First-principles data

[DFT-PBEsol] K2NiF4-type strontium orthotitanate, under uniaxial strain of -1% in the [001] direction: strain-induced change in total energy = 0.978 meV per atom, longitudinal stress in uniaxial tension (+) or compression (−) = -2.163 GPa
[PET-OMAD-S+D3(BJ) (machine-learned potential)] 1T-tin disulfide, -1.5% isotropic strain within the (0001) plane: strain-induced change in total energy = 4.236 meV per atom, half-trace of the in-plane stress tensor (compression negative) = -2.219 GPa
[DFT-PBE] GaBNP (P3m1), +3.6% equibiaxial strain in (0001), other strain components zero: strain-induced change in total energy = 35.91 meV per atom, half-trace of the in-plane stress tensor (compression negative) = 12.15 GPa
[DFT-PBEsol] wurtzite aluminum nitride, +1.5% [11-20] uniaxial strain, lateral dimensions fixed: strain-induced change in total energy = 2.671 meV per atom, longitudinal stress in uniaxial tension (+) or compression (−) = 5.497 GPa
[DFT-PBEsol] CdAs2 (I4122), -0.8% biaxial strain in the (001) plane: strain-induced change in total energy = 0.735 meV per atom, half-trace of the in-plane stress tensor (compression negative) = -0.482 GPa
[DFT-r2SCAN] zinc blende ZnSe, +2% equibiaxial strain in (001), other strain components zero: strain-induced change in total energy = 7.867 meV per atom, half-trace of the in-plane stress tensor (compression negative) = 2.604 GPa
[PET-MAD-S 1.6 (machine-learned potential)] InAl2BN4 (P-42m), +1% uniaxial strain along [001]: strain-induced change in total energy = 0.712 meV per atom, longitudinal stress in uniaxial tension (+) or compression (−) = 2.262 GPa
[DFT-PBE] c-boron nitride, under uniaxial strain of +3% in the [110] direction: strain-induced change in total energy = 13.38 meV per atom, longitudinal stress in uniaxial tension (+) or compression (−) = 24.02 GPa